DFT results

At the HSE06 hybrid DFT level, the Mo interstitial (Mo$_\text{i}$) in cubic ordered Ga$_{0.875}$Al$_{0.125}$As (No. 216) (ordered alloy) shows a r$_{min}$(Mo–Ga), charge state q = +2 of 2.57 Å, a r$_{min}$(Mo–Ga), charge state q = +1 of 2.54 Å and a r$_{min}$(Mo–Ga), charge state q = 0 of 2.53 Å.